orthorhombic KBaCuMn2S4 (Cmme, orthorhombic) / r²SCAN / volume per atom 22.3 Å3/atom
cubic MoIr3 (Pm-3m, cubic) / PBE / magnetic moment 0.00 μB per atom